DFT results

orthorhombic Ge5 Si1 (space group Imm2, No. 44), (001) biaxial strain, ε_∥ = +1.5%, ε_⊥ = 0 by LDA (remark: doubtful) -> mean electron mass 0.12 electron masses
Li3Cl2Br (space group P-6m2) by PBEsol -> mean electron mass 0.46 electron masses
Ag3VO4 (space group P-1) by r2SCAN -> mean electron mass 1.40 electron masses
orthorhombic Cu1 H2 Na1 S2 (space group Pccm, No. 49), (010) biaxial strain, ε = +0.5% by PBE -> mean electron mass 0.34 electron masses
cubic K2TeBr6 by r2SCAN -> mean electron mass 0.39 electron masses
orthorhombic N2 O1 Si2 (space group Cmc21, No. 36), +1% axial strain in the [100] direction by PBE -> mean electron mass 0.45 electron masses
KLaZr2O6 (space group Pmm2) by mBJ -> mean electron mass 3.99 electron masses
monoclinic O7 Sc1 Si2 Y1 (space group C2, No. 5) by PBEsol -> mean electron mass 1.82 electron masses
monoclinic Ge1 S2 Se2 Si1 (space group C2, No. 5), +1% axial strain in the [001] direction by mBJ -> mean electron mass 0.58 electron masses
trigonal Al1 Ga3 N4 (space group P3m1, No. 156), -1.5% axial strain in the [11-20] direction by AM05 -> mean electron mass 0.20 electron masses
monoclinic Al2 B3 N3 P2 (space group Cm, No. 8), pressure: 15 GPa by r2SCAN (remark: doubtful) -> mean electron mass 0.48 electron masses
trigonal Mo2 Se3 Te1 (space group P3m1, No. 156), (0001) biaxial strain, ε = -1.2% by PBE+D2 -> mean electron mass 0.48 electron masses